cubic Rb3CsH4 (Pm-3m, cubic), -0.75% uniaxial strain along [110] / HSE06@PBE / theoretical lowest direct band-gap energy E_dir 3.356 eV
In4Se3S, 2D form / DFT-PBE / theoretical lowest direct band-gap energy E_dir 1.580 eV
tetragonal LaOF / DFT-PBE / theoretical lowest direct band-gap energy E_dir 4.705 eV
rhombohedral InSc3N4 (R-3m, rhombohedral), -4.5% uniaxial strain along [0001], other dimensions held / DFT-PBEsol / theoretical lowest direct band-gap energy E_dir 1.683 eV
rhombohedral Ta2LiKO6 (R3, rhombohedral), +1% uniaxial strain along [0001] / DFT-PBEsol / theoretical lowest direct band-gap energy E_dir 2.811 eV
cubic Si7Ge (P-43m, cubic), on the lattice of SnSi7 / DFT-PBE / theoretical lowest direct band-gap energy E_dir 0.523 eV
hexagonal ZnS (P63mc, hexagonal) / DFT (LDA) / theoretical lowest direct band-gap energy E_dir 1.871 eV; vs observed: ZnS (sphalerite, F-43m): band gap = 3.54 eV (298 K)
triclinic NbTaAl2N4O2 (P1, triclinic), -2.4% uniaxial strain along [100], other dimensions held / DFT-PBEsol / theoretical lowest direct band-gap energy E_dir 2.949 eV
6H-SiC / DFT-PBE / theoretical lowest direct band-gap energy E_dir 3.137 eV; vs observed: SiC (cubic, F-43m): smallest direct gap = 6.0 eV (300 K)
orthorhombic Ag2ClBr (Imma, orthorhombic), +2.4% biaxial strain in the (001) plane / PBE+D3(BJ) / theoretical lowest direct band-gap energy E_dir 0.631 eV
rhombohedral SnPbSSe (R3m, rhombohedral) / TASK / theoretical lowest direct band-gap energy E_dir 0.811 eV
triclinic Na6AsPS4Se4 (P1, triclinic), +1% biaxial strain in the (001) plane / HSE06@PBE / theoretical lowest direct band-gap energy E_dir 1.998 eV